At the AM05 level, Ba₂HfTiRh₂Sb₄ in C222, #21 shows an average volume per atom of 25.7 Å³ per atom.

At the DFT-LDA level, MoAl in P6₃/mmc, #194 shows an average volume per atom of 14.9 Å³ per atom.

According to r²SCAN+rVV10, SrGe2P2 in C2/m has an average volume per atom of 21.8 Å³ per atom.

At the MACE-MPA-0 (machine-learned potential) level, In₅NAs₄ in Imm2, #44 shows an average volume per atom of 26.3 Å³ per atom.

According to r2SCAN meta-GGA, Cu₂SO in Fmmm, #69 has an average volume per atom of 14.2 Å³ per atom.

At the r²SCAN+SOC level, BaMgPd2Zn2 in P-3m1 (+0.5% biaxial strain in the (11-20) plane) shows an average volume per atom of 21.6 Å³ per atom.

At the SevenNet-l3i5 (machine-learned potential) level, HfMoSi₂C₄ in P3m1, #156 ((0001) in-plane biaxial strain of +1%) shows an average volume per atom of 12.9 Å³ per atom.

According to GFN1-xTB (tight binding), InGa₃P₂As₂ in R3m, #160 has an average volume per atom of 23.6 Å³ per atom.

According to optB88-vdW, ScMoN₃ in Ama2, #40 ((100) in-plane biaxial strain of +4.5%) has an average volume per atom of 13.9 Å³ per atom.

At the GFN1-xTB (tight binding) level, Ga₄PAs₂Sb in I4̄, #82 (-3% uniaxial deformation along [110]) shows an average volume per atom of 24.4 Å³ per atom.

At the GGA-PBEsol level, Pt₂SSe in P4̄m2, #115 (-1% uniaxial deformation along [110]) shows an average volume per atom of 19.7 Å³ per atom.

According to GGA-PBEsol, VPtO₄ in I4₁md, #109 (remark: not the ground state) has an average volume per atom of 10.3 Å³ per atom.

According to r2SCAN meta-GGA, V2Ru2PtAu3 in Fmmm (remark: doubtful) has an average volume per atom of 15.2 Å³ per atom.

At the PBEsol+SOC level, YPtAs in P6̄m2, #187 shows an average volume per atom of 19.7 Å³ per atom.

At the r2SCAN meta-GGA level, MgHg₄S₄Se in R3m, #160 shows an average volume per atom of 26.1 Å³ per atom.

According to r2SCAN meta-GGA, NaY₂AgSe₄ in P2/m, #10 (at p = 2 GPa) has an average volume per atom of 23.9 Å³ per atom.